Compound & Symmetry & System & Method & Remark & Result \\
\hline
TiSe5 & Cmcm, orthorhombic & (010)-plane biaxial strain: +2.4% & r²SCAN+rVV10 & - & reflectance at 589 nm 44.19 %; refractive index at 589 nm 2.546; refractive index at 193 nm 1.105; extinction coefficient at 193 nm 1.364 \\
3R-Lu2CCl2 & - & uniaxial ε_[1-100] = +2%, ε_⊥ = 0 & rev-vdW-DF2 & doubtful & mean electron effective mass 0.48 electron masses \\
Hf2TaS5Te & P3m1, trigonal & - & rVV10 & - & volume 23.0 Å³ per atom \\
ZrNb3Co & R3m, rhombohedral & - & DFT (r2SCAN) & - & density 8.368 g/cm³; mean distance to the nearest neighbour 2.673 Å; lattice constant a 4.654 Å; lattice constant c 13.61 Å; mean distance from the Co site to its 8 nearest neighbours 2.776 Å \\